formula & symmetry & method & remark & result \\
\hline
SrMg6Ga4 & P-6m2, #187 & r2SCAN & - & ρλ along the worst axis 25.3 ×10⁻¹⁶ Ω m² \\
Ni3IrB2 & C2/m, #12 & r2SCAN & - & average Bader charge of Ni 0.12 e; average Bader charge of Ir -0.38 e; average Bader charge of B 0.01 e \\
InSn5 & P-1, #2 & r2SCAN & - & shortest In–Sn bond length 3.01 Å; NN Sn–Sn separation 3.01 Å \\
Y2Ni2Te & P-6m2, #187 & r2SCAN & - & intraband plasma frequency 2.94 eV; root mean square (RMS) electron velocity on the Fermi surface 2.78 ×10⁵ m/s; resistivity–mean free path product (ρλ) 19.9 ×10⁻¹⁶ Ω m²; plasma frequency along the direction where it is lowest 1.15 eV; Drude plasma energy (maximum over directions) 3.50 eV; resistivity–mean free path product along the best axis 14.2 ×10⁻¹⁶ Ω m² \\
Rb6NiSi2O8 & P-1 & r2SCAN+U & - & conduction-band effective mass at 3° from [1−10] 3.0 m₀; effective mass of electrons at an angle of 5° to the crystallographic c axis 4.9 m₀ \\
Mg4IrGe & C2/c, #15 & r2SCAN & - & Ir-5d N(EF) per eV per Ir atom 1.08; Ge-4s N(EF) per eV per Ge atom 0.044; Ge-4p N(EF) per eV per Ge atom 0.48 \\
Y4Ir7Sn6 & Im-3m, #229 & r2SCAN & metallic, and in good metals electrons carry most of the heat & B/G 1.69; longitudinal wave velocity 4.73 km s⁻¹; transverse sound velocity 2.72 km s⁻¹; Debye velocity 3.02 km s⁻¹; Debye temperature 334 K; κ_min 0.78 W m-1 K-1 \\
C16H20CuMo6N6O22 & P-1, #2 & r2SCAN+rVV10 & - & stiffness matrix element C45 -7.7 GPa; stiffness matrix element C46 9.0 GPa; stiffness matrix element C56 -4.5 GPa \\
HfP2Se6 & R3, #146 & r2SCAN+rVV10 & - & linear pressure coefficient of Eg -188 meV/GPa; calculated band-gap deformation potential dE_g/d ln V 3.13 eV; calculated dE_g^dir/d ln V 3.68 eV; bulk modulus −V(∂P/∂V) 16.7 GPa \\
Li3MnTi2S6 & C2/m & r2SCAN + spin-orbit coupling & - & orbital magnetic moment of titanium with spins along [1 0 0.15] -0.005 Bohr magnetons; m_orb(Ti) for M ∥ b -0.008 Bohr magnetons \\
Tl3FeF6 & P21/c & HSE06 & - & largest sphere-integrated Fe moment magnitude 4.12 Bohr magnetons \\
CsCl-type ZrIr & - & r2SCAN & elastically unstable & stiffness matrix element C11 177 GPa; stiffness matrix element C12 215 GPa; stiffness matrix element C44 56.0 GPa \\